Simulation summary

Formula & Case & Theory & Remark & Result \\
\hline
loss of the CH3CH(CH2)CH3 ligand from Al(CH3CH(CH2)CH3)Cl2* to form AlCl2* and CH3CH(CH2)CH3* on the Al-terminated (110) surface of Al3Ti & - & harmonic transition-state theory on r2SCAN+rVV10//rev-vdW-DF2 & the same calculation in rev-vdW-DF2 missed its lab check on barriers; the saddle has no imaginary mode on a rigid slab & log10 of the forward rate coefficient in s⁻¹ at 200 °C 7.7; log10 of the forward rate coefficient in s⁻¹ at 300 °C 8.5; log10 of the forward rate coefficient in s⁻¹ at 400 °C 9.0; log10 of the reverse rate constant in s⁻¹ at 300 °C, per site at unit coverages 11.2; log10 of the probability of reaction per surface impingement from the gas at 300 °C 0.0 \\
a-InGaZnO$_{4}$ & In atom (bonded to 4 O; 3.01 Å from the defect) at an O vacancy (charge +2; the missing O was bonded to 2 In and 1 Zn; nearest metals In at 2.2 Å, Ga at 2.4 Å, Zn at 2.7 Å, Ga at 3.0 Å and In at 3.0 Å) & HSE06 on r2SCAN geometries & such values missed their lab check, which had only other elements; a learned potential made the glass & nuclear quadrupole interaction constant C_Q(¹¹⁵In) 446 MHz \\
ferroelectric orthorhombic (Pca2_1) ZrO$_{2}$(111) sandwiched between short-circuited Mo(111) electrodes & body-centred cubic Mo strained onto a film of 6 cation planes, atomically abrupt contacts, single-domain state, zero of polarisation at cubic fluorite & RPBE on r2SCAN+rVV10 geometries & not checked against measurements; the electrode is strained by up to 6.8% & out-of-plane E-field in the film (negative if depolarizing) 2.0 MV/cm \\
the reaction Rh(cod)(Cp)* → Rh(cyclo[CCHCHCHCH])(cod)* + H* on Rh(111) & cod: 1,5-cyclooctadiene & r2SCAN+rVV10//rev-vdW-DF2 & this method puts whole depositions too far uphill; the slab's lower magnetic state isn't used & reaction energy with each species adsorbed separately -2.09 eV \\